Calculated properties

* CuAl2 [I4/mcm], interstitial O next to a vacancy of Al: RPBE + defect scattering theory (remark: not checked against measurements) average residual resistivity per at.% over crystal directions, dilute limit 11.6 μΩ cm per at.%